First-principles data

1. Ca2Pd6Ga [C2/m], (001) surface, 11.7 Å film: r2SCAN surface energy per unit area 1.02 J/m2